Calculated properties

r2SCAN meta-GGA predicts that monoclinic Ga3In4As3Sb4 (Cm) (at 3 GPa) has a lattice parameter a of 18.75 angstrom, a lattice constant b of 4.308 angstrom, a unit cell dimension c of 10.50 angstrom, a crystallographic density D_x of 5.838 g/cc, a mean NN distance of 2.561 angstrom and a distance from indium to the closest atom in its first coordination shell of 2.604 angstrom.
DFT-LDA gives rock-salt AgCl (Fm-3m) a lattice parameter a of 5.355 angstrom, a crystallographic density D_x of 6.200 g/cc and a mean NN distance of 2.677 angstrom. When it is measured, a = 5.558 Å (rock salt) and the density is 5.5 g/cm³ (cerargyrite, NaCl type).
DFT (PBEsol) gives monoclinic Cu7InO4 (C2/m) a lattice parameter a of 6.309 angstrom, a lattice constant b of 5.919 angstrom, a unit cell dimension c of 9.129 angstrom, a crystallographic density D_x of 6.189 g/cc, a mean NN distance of 1.881 angstrom and a β (conventional cell) of 101.0 °.
DFT (PBEsol) predicts that rhombohedral BiCuSeTe (R3m) has a lattice parameter a of 4.611 angstrom, a unit cell dimension c of 19.55 angstrom, a crystallographic density D_x of 6.629 g/cc and a mean NN distance of 2.592 angstrom.
r2SCAN+D3(BJ) gives NbWSe4 (P-3m1) (-0.8% biaxial strain in the (0001) plane) a lattice parameter a of 3.348 angstrom, a unit cell dimension c of 25.95 angstrom, a crystallographic density D_x of 7.811 g/cc, a mean NN distance of 2.557 angstrom, a distance from niobium to the closest atom in its first coordination shell of 2.574 angstrom and a maximum distance from Nb to its first-shell neighbors of 2.575 angstrom.
DFT (PBE) gives hexagonal Mn4Hf9B (P63/mmc) a lattice parameter a of 8.230 angstrom and a unit cell dimension c of 8.296 angstrom.
DFT (PBE) predicts that Hf3Nb3Al2C4 (P-3m1) (-1.5% uniaxial strain along [0001]) has a lattice parameter a of 3.225 angstrom, a unit cell dimension c of 19.09 angstrom, a crystallographic density D_x of 8.849 g/cc, a mean NN distance of 2.330 angstrom, a distance from niobium to the closest atom in its first coordination shell of 2.183 angstrom and a maximum distance from Nb to its first-shell neighbors of 2.272 angstrom.
DFT (PBEsol) gives rutile vanadium dioxide (P42/mnm) a lattice parameter a of 4.540 angstrom, a unit cell dimension c of 2.807 angstrom, a crystallographic density D_x of 4.763 g/cc and a mean NN distance of 1.907 angstrom. Experiment gives it a = 4.549 Å (tetragonal) and a density of 4.65 g/cm³ (tetragonal, theoretical density).
DFT (PBE) gives orthorhombic ordered Ta0.25Nb0.75N (Pmm2) (-3% uniaxial strain along [010]) a lattice parameter a of 2.927 angstrom, a lattice constant b of 2.825 angstrom, a unit cell dimension c of 10.38 angstrom, a crystallographic density D_x of 9.975 g/cc, a mean NN distance of 2.205 angstrom and a distance from tantalum to the closest atom in its first coordination shell of 2.200 angstrom.
DFT (PBEsol) gives trigonal CoRu (P3m1) a lattice parameter a of 2.614 angstrom, a unit cell dimension c of 16.14 angstrom, a crystallographic density D_x of 11.13 g/cc and a mean NN distance of 2.497 angstrom.
DFT (PBEsol) predicts that orthorhombic Sn2Cu2AuAg3 (Amm2) (at 10 GPa) has a lattice parameter a of 4.508 angstrom, a lattice constant b of 5.743 angstrom, a unit cell dimension c of 9.702 angstrom, a crystallographic density D_x of 11.70 g/cc, a mean NN distance of 2.734 angstrom and a distance from silver to the closest atom in its first coordination shell of 2.735 angstrom.
DFT (PBEsol) gives rhombohedral Ti2Zr2HfN5 (R3m) (+0.8% biaxial strain in the (0001) plane) a lattice parameter a of 3.148 angstrom, a unit cell dimension c of 37.89 angstrom, a crystallographic density D_x of 8.066 g/cc, a mean NN distance of 2.200 angstrom, a distance from titanium to the closest atom in its first coordination shell of 2.141 angstrom and a maximum distance from Ti to its first-shell neighbors of 2.192 angstrom.
DFT (PBEsol) gives SnGeO4 (Cmmm) (+1.5% uniaxial strain along [100]) a lattice parameter a of 6.547 angstrom, a lattice constant b of 6.574 angstrom, a unit cell dimension c of 3.039 angstrom, a crystallographic density D_x of 6.483 g/cc, a mean NN distance of 1.941 angstrom and a distance from germanium to the closest atom in its first coordination shell of 1.911 angstrom.
DFT (PBEsol) predicts that tetragonal ZnMg2O3 (I4/mmm) (-0.75% biaxial strain in the (001) plane) has a lattice parameter a of 2.974 angstrom, a unit cell dimension c of 12.75 angstrom, a crystallographic density D_x of 4.771 g/cc, a mean NN distance of 2.103 angstrom, a distance from magnesium to the closest atom in its first coordination shell of 2.103 angstrom and a maximum distance from Mg to its first-shell neighbors of 2.118 angstrom.
DFT (PBEsol) predicts that tetragonal Ag4FCl3 (P4/mmm) (+1% biaxial strain in the (110) plane) has a lattice parameter a of 3.797 angstrom, a unit cell dimension c of 10.54 angstrom, a crystallographic density D_x of 6.084 g/cc, a mean NN distance of 2.494 angstrom, a distance from fluorine to the closest atom in its first coordination shell of 2.382 angstrom and a maximum distance from F to its first-shell neighbors of 2.382 angstrom.
DFT (PBE) gives Mn3As2P10 (P21/c) a lattice parameter a of 4.856 angstrom, a lattice constant b of 13.85 angstrom, a unit cell dimension c of 7.119 angstrom and a β (conventional cell) of 102.4 °.